First-principles data

Q: What does PBE+D3 give for InAu2Sb3 in Imm2?
A: The electronic DOS in a window of about ±0.2 eV centered on the Fermi energy is 0.437 states/eV per atom.

Task: estimate the PBEsol result for MoSi2 in P6222 (on the lattice of CrSi2) (remark: doubtful).
Answer: electronic DOS in a window of about ±0.2 eV centered on the Fermi energy 0.024 states/eV per atom

Task: estimate the LDA result for Au3CuSn4 in P2/m (-3% uniaxial strain along [001], other dimensions held).
Answer: electronic DOS in a window of about ±0.2 eV centered on the Fermi energy 0.308 states/eV per atom, strain energy E_s 8.685 meV atom⁻¹ and stress along the uniaxial loading direction (positive for tension) -4.709 GPa

Q: What does PBEsol give for Hf3Nb2N5 in R-3m (at 12 GPa)?
A: The electronic DOS in a window of about ±0.2 eV centered on the Fermi energy is 0.331 states/eV per atom.

Q: What does WC give for Hf2TaMoSi4 in Pmm2?
A: The electronic DOS in a window of about ±0.2 eV centered on the Fermi energy is 0.430 states/eV per atom.

Task: estimate the PBEsol result for ZrTiN2 in P4/mmm (+2.4% biaxial strain in the (001) plane, other dimensions held).
Answer: electronic DOS in a window of about ±0.2 eV centered on the Fermi energy 0.455 states/eV per atom and mean Fermi velocity ⟨v_F⟩ 6.818 10⁵ m/s

Task: estimate the MS2 result for TiS2 in P-3m1.
Answer: electronic DOS in a window of about ±0.2 eV centered on the Fermi energy 0.085 states/eV per atom

Task: estimate the PBE+SOC result for Re2AgGa in P4/mmm.
Answer: electronic DOS in a window of about ±0.2 eV centered on the Fermi energy 0.896 states/eV per atom and mean Fermi velocity ⟨v_F⟩ 3.923 10⁵ m/s